{"formula": "GeS2", "sg": "Fdd2", "case": "(111) surface", "xc": "DFT-r2SCAN", "E_surf [J/m²]": 0.19}